Relaxed structures from a DFT study of Ag on Mo's site in free-standing monolayer 2H-MoSe2

They can include metastable forms and reference structures, such as a clean host or a free molecule. Learned potentials proposed many of the starting structures, and made any amorphous part.

A slab (AgMo35Se72, charge +1, net moment 2 μB), relaxed in r2SCAN+rVV10:
108
Lattice="19.822 0 0 -9.911 17.1663 0 0 0 19" pbc="T T F"
Se 8.134 16.109 7.74
Se 6.599 1.912 7.839
Se 9.909 1.909 7.824
Se 13.217 1.908 7.811
Se 16.556 1.907 7.82
Se 0.007 2.128 7.791
Se -1.658 4.847 7.823
Se 1.672 4.837 7.836
Se 4.96 4.762 7.837
Se 8.26 4.762 7.828
Se 11.563 4.763 7.819
Se 14.867 4.765 7.815
Se -3.309 7.649 7.818
Se 3.31 7.645 7.825
Se 6.609 7.618 7.823
Se 9.913 7.616 7.819
Se 13.214 7.621 7.817
Se 0.001 7.664 7.823
Se -4.952 10.484 7.82
Se -1.654 10.501 7.822
Se 1.646 10.498 7.82
Se 4.945 10.476 7.813
Se 8.257 10.467 7.813
Se 11.567 10.471 7.819
Se -6.579 13.324 7.825
Se 3.284 13.341 7.81
Se 6.571 13.296 7.795
Se 9.92 13.325 7.82
Se -3.299 13.35 7.83
Se -0.007 13.354 7.822
Se -8.192 16.146 7.85
Se -4.933 16.204 7.841
Se -1.653 16.216 7.831
Se 1.637 16.212 7.817
Se 4.904 16.196 7.799
Se 3.277 1.899 7.883
Mo 8.219 14.239 9.447
Mo 6.59 17.105 9.429
Mo 6.618 0.004 9.498
Mo 9.911 0.004 9.484
Mo 13.198 0.002 9.472
Mo 4.955 2.864 9.507
Mo 8.262 2.859 9.49
Mo 11.569 2.858 9.478
Mo 14.876 2.851 9.468
Mo -1.646 2.957 9.485
Mo 1.642 2.97 9.525
Mo -3.32 5.749 9.48
Mo 6.611 5.718 9.489
Mo 9.915 5.714 9.481
Mo 13.217 5.715 9.476
Mo 0.004 5.777 9.493
Mo 3.326 5.754 9.495
Mo -1.656 8.6 9.483
Mo 1.654 8.601 9.486
Mo 4.96 8.584 9.482
Mo 8.261 8.569 9.478
Mo 11.565 8.568 9.478
Mo 14.861 8.582 9.48
Mo -3.304 11.442 9.485
Mo 3.299 11.442 9.477
Mo 6.595 11.412 9.472
Mo 9.907 11.417 9.475
Mo 13.222 11.421 9.484
Mo -0.003 11.451 9.482
Mo 11.595 14.221 9.501
Mo -4.942 14.294 9.498
Mo -1.649 14.306 9.488
Mo 1.646 14.304 9.477
Mo 4.937 14.287 9.461
Mo -6.567 17.114 9.524
Ag 0.228 0.241 9.601
Se 9.921 1.909 11.143
Se 13.225 1.905 11.134
Se 16.549 1.879 11.1
Se 8.268 4.767 11.146
Se 11.568 4.763 11.137
Se 14.864 4.756 11.134
Se -3.313 7.648 11.143
Se 6.613 7.627 11.143
Se 9.914 7.618 11.139
Se 13.213 7.618 11.138
Se 3.313 7.659 11.15
Se -4.952 10.478 11.144
Se -1.652 10.5 11.145
Se 1.652 10.505 11.143
Se 4.949 10.486 11.14
Se 8.255 10.471 11.136
Se 11.56 10.469 11.138
Se 3.298 13.349 11.133
Se 6.581 13.317 11.125
Se 9.891 13.323 11.128
Se 0.003 13.354 11.143
Se 8.205 16.148 11.108
Se -1.639 16.212 11.15
Se 1.651 16.211 11.138
Se 4.939 16.201 11.113
Se 3.293 1.909 11.159
Se 6.616 1.913 11.158
Se -1.672 4.85 11.15
Se 4.967 4.777 11.158
Se 1.676 4.872 11.17
Se -0.002 7.673 11.152
Se -6.576 13.303 11.164
Se -3.29 13.341 11.15
Se -8.123 16.095 11.234
Se -4.906 16.192 11.172
Se -0.001 2.188 11.26

A slab (AgMo35Se72, charge +1), relaxed in r2SCAN+rVV10:
108
Lattice="19.822 0 0 -9.911 17.1663 0 0 0 19" pbc="T T F"
Se 6.562 13.292 7.738
Se 8.101 16.12 7.66
Se 4.882 16.202 7.738
Se 6.586 1.914 7.846
Se 9.897 1.913 7.803
Se 13.198 1.916 7.775
Se 16.529 1.935 7.767
Se 4.951 4.745 7.846
Se -1.652 4.835 7.818
Se 8.251 4.763 7.814
Se 11.556 4.772 7.795
Se 14.862 4.782 7.793
Se -3.307 7.641 7.805
Se 0.002 7.641 7.82
Se 3.305 7.625 7.816
Se 6.606 7.613 7.803
Se 9.912 7.62 7.795
Se 13.213 7.628 7.797
Se -4.947 10.481 7.805
Se -1.653 10.49 7.805
Se 1.644 10.484 7.797
Se 4.942 10.469 7.781
Se 8.258 10.471 7.775
Se 11.573 10.478 7.793
Se -6.55 13.317 7.817
Se -3.292 13.347 7.82
Se -0.009 13.347 7.797
Se 3.276 13.335 7.767
Se 9.94 13.345 7.766
Se -1.655 16.215 7.816
Se 1.627 16.211 7.782
Se 1.658 4.785 7.855
Se -4.938 16.209 7.855
Se 3.259 1.881 7.96
Se -0.021 1.966 7.963
Se -8.221 16.165 7.963
Mo 13.19 0.003 9.43
Mo 14.857 2.859 9.432
Mo 8.261 8.578 9.45
Mo 3.3 11.442 9.443
Mo 6.598 11.42 9.429
Mo 9.905 11.436 9.431
Mo 1.649 14.303 9.443
Mo 4.935 14.292 9.404
Mo 8.215 14.276 9.358
Mo 6.563 17.14 9.357
Mo 6.632 0 9.497
Mo 9.915 0.003 9.46
Mo 4.96 2.863 9.537
Mo 8.261 2.862 9.48
Mo 11.56 2.863 9.45
Mo -1.706 2.955 9.481
Mo 3.317 5.743 9.497
Mo 6.609 5.722 9.48
Mo 9.911 5.721 9.46
Mo 13.21 5.723 9.455
Mo 16.503 5.741 9.467
Mo 0.004 5.758 9.503
Mo -1.656 8.592 9.47
Mo 1.655 8.594 9.471
Mo 4.961 8.584 9.459
Mo 11.562 8.577 9.455
Mo 14.86 8.579 9.464
Mo -3.298 11.435 9.47
Mo 0.001 11.444 9.46
Mo 13.223 11.421 9.466
Mo -8.206 14.209 9.48
Mo -4.922 14.29 9.503
Mo -1.64 14.302 9.471
Mo 1.636 2.975 9.607
Mo -6.517 17.095 9.607
Ag 0.4 0.231 9.753
Se 8.255 16.208 10.984
Se 9.927 1.908 11.123
Se 13.215 1.904 11.099
Se 16.508 1.872 11.073
Se 8.272 4.775 11.131
Se 11.563 4.766 11.114
Se 14.851 4.754 11.111
Se -3.316 7.641 11.128
Se 6.617 7.642 11.122
Se 9.91 7.629 11.114
Se 13.205 7.623 11.119
Se -0.004 7.673 11.143
Se 3.318 7.666 11.136
Se -4.952 10.474 11.127
Se -1.645 10.494 11.128
Se 1.66 10.506 11.119
Se 4.957 10.499 11.106
Se 8.257 10.49 11.098
Se 11.544 10.483 11.111
Se -3.268 13.326 11.142
Se 0.018 13.35 11.119
Se 6.596 13.346 11.058
Se 3.31 13.354 11.091
Se 9.876 13.358 11.072
Se -1.613 16.206 11.136
Se 1.66 16.209 11.106
Se 4.947 16.205 11.058
Se 3.319 1.916 11.223
Se 6.638 1.91 11.163
Se -1.678 4.828 11.158
Se 4.974 4.792 11.163
Se 1.674 4.897 11.205
Se -6.57 13.299 11.158
Se -4.833 16.167 11.205
Se -0.017 2.226 11.34
Se -7.993 16.038 11.339

A slab (AgMo35Se72, charge +1, net moment 4 μB), relaxed in HSE06:
108
Lattice="19.6876 0 0 -9.8438 17.05 0 0 0 19" pbc="T T F"
Se 6.55 1.892 7.848
Se 9.833 1.896 7.847
Se 13.108 1.9 7.849
Se -0.042 2.083 7.812
Se 4.914 4.726 7.849
Se 8.194 4.73 7.849
Se 11.472 4.735 7.848
Se 14.748 4.75 7.848
Se -1.664 4.816 7.829
Se 1.641 4.799 7.838
Se -3.288 7.598 7.844
Se 0.001 7.609 7.846
Se 3.286 7.59 7.848
Se 6.559 7.568 7.848
Se 9.837 7.567 7.849
Se 13.118 7.574 7.847
Se -4.907 10.403 7.844
Se -1.631 10.424 7.846
Se 1.647 10.428 7.846
Se 4.924 10.416 7.848
Se 8.2 10.402 7.849
Se 11.488 10.397 7.848
Se -6.504 13.201 7.828
Se -3.254 13.245 7.846
Se 6.546 13.245 7.835
Se 0.011 13.261 7.846
Se -8.057 15.969 7.807
Se -4.867 16.07 7.838
Se -1.627 16.099 7.848
Se 1.639 16.105 7.848
Se 4.9 16.095 7.835
Se 3.242 1.871 7.874
Se 16.385 1.912 7.859
Se 9.85 13.233 7.859
Se 3.282 13.261 7.85
Se 8.153 16.075 7.852
Mo 9.845 0.003 9.5
Mo 13.117 0.001 9.501
Mo 16.337 0.004 9.501
Ag 0.177 0.102 9.501
Mo 4.906 2.832 9.5
Mo 8.191 2.836 9.5
Mo 11.469 2.842 9.5
Mo 1.602 2.932 9.5
Mo 14.742 2.857 9.501
Mo -1.701 2.96 9.501
Mo -3.3 5.717 9.501
Mo -0.007 5.724 9.501
Mo 3.284 5.697 9.501
Mo 6.552 5.675 9.501
Mo 9.833 5.677 9.501
Mo 13.112 5.686 9.501
Mo -1.643 8.539 9.5
Mo 1.645 8.539 9.5
Mo 4.926 8.524 9.501
Mo 8.197 8.511 9.501
Mo 11.48 8.512 9.501
Mo 14.762 8.523 9.5
Mo -6.543 11.333 9.501
Mo 9.846 11.338 9.501
Mo -3.27 11.357 9.5
Mo 0.008 11.371 9.5
Mo 3.286 11.366 9.501
Mo 6.561 11.359 9.501
Mo -8.13 14.097 9.5
Mo 8.174 14.147 9.501
Mo -4.889 14.181 9.5
Mo -1.626 14.204 9.5
Mo 1.643 14.211 9.5
Mo 4.923 14.209 9.501
Mo -6.503 16.971 9.501
Mo -3.267 17.044 9.5
Se 3.243 1.872 11.127
Se 16.384 1.913 11.143
Se 9.85 13.234 11.143
Se 8.154 16.075 11.15
Se 6.55 1.892 11.152
Se 9.833 1.895 11.153
Se 13.108 1.9 11.152
Se -0.043 2.087 11.193
Se 4.914 4.726 11.153
Se 8.194 4.73 11.152
Se 11.472 4.735 11.152
Se -1.664 4.817 11.173
Se 1.641 4.799 11.163
Se 14.748 4.75 11.153
Se -3.288 7.598 11.157
Se 0 7.609 11.155
Se 3.286 7.59 11.153
Se 6.559 7.568 11.154
Se 9.837 7.567 11.153
Se 13.118 7.574 11.154
Se -4.907 10.403 11.156
Se -1.631 10.424 11.155
Se 1.647 10.428 11.155
Se 4.923 10.416 11.153
Se 8.2 10.402 11.153
Se 11.488 10.397 11.153
Se -6.504 13.201 11.172
Se -3.253 13.245 11.155
Se 6.546 13.245 11.167
Se 0.011 13.261 11.155
Se 3.281 13.261 11.151
Se -8.058 15.972 11.191
Se -4.866 16.07 11.163
Se -1.627 16.099 11.153
Se 1.638 16.105 11.153
Se 4.899 16.095 11.167

A slab (AgMo35Se72, charge +1, net moment 2 μB), relaxed in HSE06:
108
Lattice="19.6876 0 0 -9.8438 17.05 0 0 0 19" pbc="T T F"
Se 6.555 1.896 7.85
Se 9.843 1.894 7.837
Se 13.13 1.892 7.825
Se 16.446 1.888 7.834
Se 0.008 2.144 7.783
Se 4.927 4.729 7.846
Se 8.205 4.727 7.839
Se 11.487 4.728 7.832
Se 14.768 4.731 7.828
Se -1.649 4.828 7.829
Se 1.662 4.814 7.841
Se -3.287 7.601 7.83
Se 0.002 7.619 7.832
Se 3.288 7.597 7.835
Se 6.565 7.565 7.835
Se 9.847 7.561 7.832
Se 13.126 7.567 7.83
Se -4.917 10.413 7.833
Se -1.643 10.432 7.833
Se 1.636 10.43 7.831
Se 4.911 10.405 7.826
Se 8.201 10.392 7.828
Se 11.49 10.396 7.833
Se -6.533 13.23 7.834
Se 6.525 13.204 7.811
Se 9.849 13.228 7.839
Se -3.276 13.259 7.842
Se -0.006 13.265 7.834
Se 3.263 13.251 7.825
Se 8.071 15.988 7.757
Se -4.898 16.091 7.849
Se -1.642 16.105 7.843
Se 1.627 16.101 7.831
Se 4.872 16.082 7.815
Se 3.254 1.886 7.891
Se -8.14 16.036 7.866
Mo 6.544 16.979 9.443
Mo 6.57 0.001 9.502
Mo 9.844 0.002 9.49
Mo 13.111 -0.001 9.479
Mo 4.922 2.844 9.509
Mo 8.206 2.837 9.494
Mo 11.492 2.836 9.484
Mo 14.778 2.83 9.473
Mo -1.627 2.949 9.48
Mo 1.631 2.961 9.525
Mo -3.295 5.714 9.484
Mo 0.005 5.745 9.493
Mo 3.302 5.718 9.496
Mo 6.566 5.677 9.492
Mo 9.848 5.672 9.486
Mo 13.13 5.674 9.482
Mo -1.644 8.545 9.487
Mo 1.643 8.546 9.489
Mo 4.927 8.525 9.486
Mo 8.206 8.507 9.484
Mo 11.488 8.506 9.484
Mo 14.761 8.524 9.485
Mo 6.548 11.332 9.48
Mo 9.842 11.333 9.483
Mo 13.134 11.342 9.49
Mo -3.281 11.365 9.49
Mo -0.003 11.375 9.487
Mo 3.277 11.364 9.483
Mo 8.16 14.126 9.464
Mo 11.52 14.117 9.508
Mo -4.909 14.197 9.502
Mo -1.638 14.209 9.493
Mo 1.635 14.207 9.484
Mo 4.903 14.188 9.472
Mo -6.521 16.993 9.523
Ag 0.191 0.24 9.584
Se 3.269 1.896 11.15
Se 9.854 1.895 11.141
Se 13.139 1.892 11.132
Se 16.445 1.868 11.094
Se 8.211 4.733 11.142
Se 11.491 4.728 11.135
Se 14.767 4.722 11.131
Se -1.658 4.822 11.145
Se -3.289 7.598 11.141
Se -0.001 7.625 11.148
Se 3.291 7.608 11.146
Se 6.568 7.572 11.139
Se 9.847 7.563 11.137
Se 13.126 7.564 11.136
Se -4.917 10.406 11.143
Se -1.641 10.431 11.143
Se 1.64 10.434 11.141
Se 4.914 10.412 11.14
Se 8.198 10.395 11.135
Se 11.485 10.393 11.137
Se 6.531 13.218 11.132
Se 9.825 13.222 11.13
Se -3.268 13.251 11.148
Se 0.002 13.264 11.142
Se 3.273 13.256 11.134
Se 8.133 16.018 11.126
Se -1.629 16.102 11.147
Se 1.639 16.101 11.138
Se 4.903 16.088 11.118
Se 6.569 1.899 11.154
Se 0.005 2.183 11.243
Se 4.932 4.744 11.151
Se 1.665 4.848 11.164
Se -6.528 13.21 11.166
Se -8.073 15.981 11.226
Se -4.875 16.081 11.17

A slab (AgMo35Se72, charge +1), relaxed in HSE06:
108
Lattice="19.6876 0 0 -9.8438 17.05 0 0 0 19" pbc="T T F"
Se 7.953 15.959 7.692
Se 0.006 2.089 7.847
Se 6.511 13.202 7.846
Se 4.84 16.085 7.844
Se 6.556 1.905 7.898
Se 9.84 1.904 7.878
Se 13.122 1.905 7.86
Se 16.43 1.898 7.857
Se 4.928 4.725 7.897
Se 8.205 4.737 7.883
Se 11.484 4.742 7.872
Se 14.765 4.745 7.867
Se -1.651 4.819 7.876
Se 1.663 4.78 7.905
Se -3.282 7.599 7.874
Se 0.006 7.603 7.878
Se 3.29 7.588 7.878
Se 6.569 7.571 7.878
Se 9.849 7.575 7.873
Se 13.127 7.58 7.875
Se -4.906 10.41 7.876
Se -1.635 10.424 7.876
Se 1.638 10.42 7.872
Se 4.912 10.403 7.864
Se 8.212 10.412 7.863
Se 11.491 10.416 7.87
Se -6.5 13.213 7.882
Se 3.252 13.244 7.855
Se -3.258 13.254 7.88
Se -0.002 13.259 7.873
Se 9.86 13.281 7.866
Se -8.04 16.014 7.86
Se -4.874 16.1 7.91
Se -1.628 16.105 7.88
Se 1.62 16.102 7.864
Se 3.251 1.875 7.964
Mo 6.601 0.006 9.545
Mo 9.849 0.006 9.528
Mo 13.096 0.006 9.512
Mo 8.208 2.848 9.539
Mo 11.489 2.848 9.522
Mo 14.774 2.842 9.506
Mo -1.618 2.922 9.505
Mo -3.296 5.712 9.527
Mo 0.005 5.73 9.541
Mo 3.306 5.714 9.543
Mo 6.57 5.685 9.538
Mo 9.849 5.686 9.529
Mo 13.127 5.684 9.524
Mo -4.92 8.526 9.531
Mo -1.638 8.538 9.532
Mo 1.646 8.538 9.532
Mo 4.929 8.527 9.527
Mo 8.211 8.526 9.523
Mo 11.486 8.526 9.525
Mo -6.545 11.34 9.53
Mo 6.553 11.338 9.513
Mo -3.269 11.363 9.533
Mo 0.004 11.369 9.529
Mo 3.277 11.364 9.52
Mo 9.848 11.374 9.512
Mo -8.124 14.188 9.516
Mo -4.879 14.189 9.546
Mo -1.627 14.207 9.534
Mo 1.636 14.207 9.52
Mo 4.887 14.188 9.498
Mo 8.132 14.19 9.475
Mo 6.512 16.996 9.465
Ag 9.838 17.047 9.489
Mo 4.924 2.843 9.568
Mo 1.625 2.927 9.602
Mo -6.498 16.994 9.607
Se 16.436 1.868 11.123
Se 6.529 13.226 11.147
Se 9.835 13.297 11.134
Se 4.879 16.093 11.144
Se 3.277 1.894 11.228
Se 6.581 1.901 11.203
Se 9.857 1.902 11.181
Se 13.136 1.901 11.166
Se 4.936 4.75 11.203
Se 8.215 4.743 11.187
Se 11.49 4.738 11.177
Se 14.765 4.727 11.172
Se -1.658 4.788 11.179
Se 1.666 4.835 11.209
Se -3.284 7.593 11.186
Se 0.002 7.612 11.193
Se 3.295 7.606 11.19
Se 6.574 7.585 11.181
Se 9.848 7.58 11.178
Se 13.123 7.576 11.178
Se -4.91 10.409 11.187
Se -1.631 10.424 11.186
Se 1.645 10.429 11.182
Se 4.919 10.417 11.176
Se 8.213 10.425 11.169
Se 11.477 10.421 11.176
Se -6.524 13.218 11.185
Se -3.249 13.245 11.195
Se 0.011 13.26 11.182
Se 3.271 13.255 11.171
Se 8.073 16.027 11.154
Se -4.822 16.076 11.213
Se -1.609 16.101 11.191
Se 1.638 16.103 11.176
Se 0.008 2.139 11.292
Se -7.979 15.983 11.308

A slab (AgMo35Se72, charge +1, net moment 2 μB), relaxed in HSE06:
108
Lattice="19.6876 0 0 -9.8438 17.05 0 0 0 19" pbc="T T F"
Se 6.549 1.892 7.846
Se 9.834 1.895 7.845
Se 13.11 1.897 7.846
Se -0.033 2.103 7.805
Se 4.913 4.727 7.846
Se 8.193 4.729 7.847
Se 11.473 4.733 7.846
Se 14.749 4.747 7.846
Se -1.662 4.818 7.828
Se 1.642 4.812 7.832
Se -3.289 7.598 7.842
Se -0.001 7.614 7.843
Se 3.285 7.594 7.845
Se 6.557 7.566 7.845
Se 9.837 7.565 7.846
Se 13.118 7.571 7.844
Se -4.91 10.402 7.842
Se -1.633 10.426 7.843
Se 1.645 10.43 7.843
Se 4.92 10.415 7.845
Se 8.196 10.398 7.845
Se 11.486 10.394 7.846
Se -6.505 13.2 7.824
Se -3.255 13.246 7.843
Se 6.539 13.238 7.828
Se 0.009 13.262 7.843
Se 3.28 13.261 7.848
Se -8.055 15.968 7.806
Se -4.867 16.07 7.833
Se -1.627 16.1 7.845
Se 1.639 16.105 7.845
Se 4.904 16.094 7.834
Se 3.238 1.871 7.876
Se 16.39 1.914 7.856
Se 9.851 13.228 7.855
Se 8.176 16.077 7.872
Mo 9.846 0.003 9.498
Mo 13.118 0 9.498
Mo 16.345 0.004 9.499
Ag 0.206 0.14 9.498
Mo 4.905 2.834 9.498
Mo 8.191 2.835 9.498
Mo 11.471 2.841 9.498
Mo 14.744 2.854 9.498
Mo -1.703 2.961 9.499
Mo 1.599 2.952 9.498
Mo -3.3 5.717 9.498
Mo -0.005 5.73 9.498
Mo 3.285 5.703 9.498
Mo 6.552 5.674 9.498
Mo 9.833 5.675 9.498
Mo 13.112 5.684 9.498
Mo -1.645 8.541 9.498
Mo 1.643 8.543 9.498
Mo 4.925 8.525 9.498
Mo 8.196 8.509 9.498
Mo 11.48 8.509 9.498
Mo 14.76 8.522 9.498
Mo -6.545 11.334 9.498
Mo 9.841 11.333 9.498
Mo -3.272 11.358 9.498
Mo 0.006 11.372 9.498
Mo 3.284 11.367 9.498
Mo 6.557 11.354 9.498
Mo -8.131 14.084 9.497
Mo 8.163 14.134 9.498
Mo -4.891 14.182 9.497
Mo -1.627 14.204 9.498
Mo 1.642 14.212 9.498
Mo 4.923 14.205 9.498
Mo -6.5 16.964 9.498
Mo -3.268 17.044 9.498
Se 3.238 1.871 11.12
Se 6.549 1.892 11.149
Se 16.389 1.914 11.142
Se 4.913 4.727 11.15
Se 8.193 4.729 11.149
Se 9.837 7.565 11.15
Se 11.486 10.394 11.15
Se 9.852 13.229 11.14
Se 3.28 13.261 11.148
Se 8.177 16.076 11.125
Se 9.834 1.895 11.151
Se 13.109 1.897 11.15
Se -0.033 2.105 11.195
Se 11.472 4.733 11.15
Se 14.749 4.748 11.15
Se -1.662 4.819 11.169
Se 1.643 4.812 11.165
Se -3.289 7.598 11.154
Se -0.001 7.614 11.153
Se 3.285 7.595 11.151
Se 6.558 7.566 11.151
Se 13.118 7.571 11.151
Se -4.91 10.402 11.154
Se -1.633 10.426 11.153
Se 1.645 10.43 11.153
Se 4.92 10.415 11.151
Se 8.196 10.398 11.151
Se -6.505 13.201 11.17
Se -3.255 13.246 11.152
Se 6.539 13.238 11.169
Se 0.009 13.263 11.152
Se -8.056 15.969 11.187
Se -4.866 16.07 11.162
Se -1.627 16.1 11.15
Se 1.639 16.105 11.151
Se 4.903 16.094 11.163

A slab (AgMo35Se72, net moment 5 μB), relaxed in HSE06:
108
Lattice="19.6876 0 0 -9.8438 17.05 0 0 0 19" pbc="T T F"
Se 6.57 1.896 7.85
Se 9.845 1.896 7.849
Se 13.12 1.895 7.85
Se 0.001 2.037 7.819
Se -1.646 4.791 7.834
Se 1.648 4.79 7.835
Se -3.284 7.59 7.847
Se 0.001 7.6 7.848
Se 3.285 7.589 7.847
Se 6.565 7.576 7.849
Se 13.124 7.577 7.849
Se -4.913 10.411 7.847
Se -1.637 10.421 7.846
Se 1.637 10.421 7.846
Se 4.913 10.41 7.847
Se 8.201 10.413 7.85
Se 11.486 10.414 7.85
Se -6.519 13.229 7.834
Se -3.262 13.25 7.847
Se 3.262 13.249 7.847
Se 6.518 13.228 7.833
Se 0 13.257 7.846
Se -8.079 16.032 7.818
Se 8.079 16.031 7.818
Se -4.872 16.081 7.834
Se -1.629 16.099 7.847
Se 1.628 16.099 7.847
Se 4.871 16.08 7.833
Se 3.282 1.894 7.867
Se 16.41 1.892 7.869
Se 4.927 4.741 7.85
Se 8.206 4.737 7.85
Se 11.484 4.737 7.85
Se 14.763 4.74 7.85
Se 9.844 7.576 7.85
Se 9.844 13.263 7.867
Mo 9.844 0 9.5
Ag 19.686 -0.001 9.5
Mo 4.933 2.848 9.501
Mo 8.207 2.842 9.5
Mo 11.482 2.842 9.5
Mo 14.757 2.846 9.5
Mo -1.662 2.936 9.501
Mo 1.665 2.933 9.501
Mo -3.287 5.705 9.5
Mo 0.001 5.715 9.501
Mo 3.289 5.704 9.501
Mo 6.566 5.685 9.5
Mo 9.845 5.683 9.5
Mo 13.124 5.685 9.5
Mo -4.922 8.525 9.5
Mo -1.642 8.535 9.5
Mo 1.643 8.535 9.501
Mo 4.923 8.524 9.5
Mo 8.203 8.522 9.5
Mo 11.486 8.522 9.5
Mo 6.547 11.35 9.5
Mo -6.547 11.351 9.5
Mo -3.273 11.36 9.5
Mo 0 11.366 9.5
Mo 3.273 11.359 9.5
Mo 9.843 11.356 9.5
Mo -8.135 14.143 9.5
Mo 8.134 14.142 9.5
Mo -4.895 14.193 9.5
Mo -1.631 14.204 9.5
Mo 1.631 14.204 9.5
Mo 4.894 14.192 9.5
Mo -6.47 17.025 9.501
Mo -3.259 17.045 9.5
Mo 3.26 17.044 9.5
Mo 6.47 17.021 9.5
Se 3.282 1.894 11.134
Se 16.41 1.892 11.132
Se 9.843 13.263 11.133
Se 6.57 1.896 11.151
Se 9.845 1.896 11.151
Se 13.12 1.895 11.15
Se 0.001 2.037 11.182
Se 4.927 4.741 11.151
Se 8.206 4.737 11.15
Se 11.484 4.737 11.15
Se 14.762 4.74 11.15
Se -1.646 4.791 11.168
Se 1.648 4.79 11.167
Se -3.284 7.59 11.153
Se 0 7.6 11.153
Se 3.285 7.59 11.154
Se 6.565 7.577 11.152
Se 9.845 7.576 11.15
Se 13.124 7.577 11.151
Se -4.913 10.411 11.153
Se -1.637 10.421 11.154
Se 1.637 10.421 11.154
Se 4.913 10.41 11.154
Se 8.201 10.413 11.151
Se 11.486 10.414 11.15
Se -6.519 13.229 11.166
Se -3.262 13.25 11.153
Se 3.262 13.249 11.153
Se 6.518 13.228 11.167
Se 0 13.257 11.154
Se -8.079 16.032 11.182
Se 8.079 16.031 11.182
Se -4.871 16.081 11.167
Se -1.628 16.099 11.153
Se 1.628 16.099 11.153
Se 4.871 16.08 11.167

A slab (AgMo35Se72, net moment 3 μB), relaxed in HSE06:
108
Lattice="19.6876 0 0 -9.8438 17.05 0 0 0 19" pbc="T T F"
Se 6.56 1.893 7.845
Se -0.039 2.119 7.774
Se 4.919 4.735 7.845
Se -1.668 4.824 7.828
Se 1.645 4.816 7.83
Se -0.002 7.615 7.847
Se 3.286 7.598 7.849
Se -6.5 13.193 7.827
Se -3.25 13.242 7.847
Se -8.026 15.955 7.769
Se -4.851 16.067 7.83
Se -1.621 16.097 7.849
Se 3.251 1.877 7.856
Se 9.842 1.895 7.854
Se 13.117 1.897 7.859
Se 16.397 1.884 7.878
Se 8.2 4.734 7.853
Se 11.478 4.736 7.858
Se 14.754 4.743 7.859
Se -3.289 7.601 7.851
Se 6.562 7.576 7.854
Se 9.84 7.573 7.858
Se 13.119 7.575 7.858
Se -4.906 10.401 7.851
Se -1.632 10.425 7.851
Se 1.644 10.43 7.852
Se 4.917 10.417 7.854
Se 8.201 10.411 7.859
Se 11.484 10.406 7.858
Se 6.542 13.242 7.864
Se 0.01 13.259 7.852
Se 3.277 13.259 7.859
Se 9.829 13.259 7.877
Se 1.636 16.1 7.854
Se 4.895 16.095 7.865
Se 8.13 16.061 7.853
Ag 0.305 0.176 9.424
Mo 9.845 0 9.505
Mo 13.101 -0.001 9.511
Mo 4.91 2.835 9.488
Mo 8.195 2.838 9.501
Mo 11.475 2.843 9.509
Mo 1.601 2.94 9.476
Mo 14.752 2.851 9.511
Mo -1.689 2.969 9.497
Mo -3.299 5.721 9.506
Mo -0.006 5.731 9.497
Mo 3.287 5.705 9.496
Mo 6.555 5.678 9.501
Mo 9.837 5.68 9.507
Mo 13.117 5.685 9.509
Mo -4.923 8.525 9.508
Mo -1.643 8.541 9.505
Mo 1.643 8.541 9.503
Mo 4.922 8.526 9.505
Mo 8.199 8.517 9.508
Mo 11.481 8.517 9.509
Mo -6.539 11.333 9.506
Mo 6.549 11.347 9.511
Mo -3.269 11.357 9.505
Mo 0.004 11.369 9.506
Mo 3.278 11.365 9.509
Mo 9.845 11.351 9.511
Mo -8.117 14.103 9.495
Mo -4.884 14.18 9.497
Mo -1.626 14.202 9.503
Mo 1.638 14.207 9.509
Mo 4.905 14.199 9.517
Mo 8.158 14.172 9.529
Mo -6.497 16.966 9.476
Mo -3.26 17.044 9.496
Mo 6.508 17.03 9.529
Se 3.239 1.87 11.101
Se 6.548 1.893 11.145
Se 16.406 1.899 11.148
Se 4.913 4.724 11.146
Se 9.848 13.259 11.147
Se 9.835 1.896 11.156
Se 13.115 1.898 11.162
Se -0.033 2.074 11.172
Se 8.194 4.731 11.153
Se 11.476 4.736 11.159
Se 14.757 4.746 11.16
Se -1.658 4.817 11.172
Se 1.642 4.792 11.15
Se -3.286 7.599 11.163
Se 0.001 7.607 11.157
Se 3.283 7.589 11.155
Se 6.559 7.57 11.156
Se 9.839 7.571 11.159
Se 13.12 7.575 11.16
Se -4.906 10.405 11.163
Se -1.633 10.424 11.161
Se 1.641 10.425 11.161
Se 4.915 10.411 11.163
Se 8.201 10.409 11.161
Se 11.488 10.407 11.159
Se -6.502 13.207 11.171
Se -3.256 13.248 11.156
Se 6.534 13.23 11.171
Se 0.005 13.259 11.161
Se 3.27 13.255 11.165
Se -8.068 15.987 11.167
Se 8.083 16.033 11.231
Se -4.872 16.076 11.15
Se -1.631 16.099 11.155
Se 1.63 16.101 11.163
Se 4.881 16.094 11.172
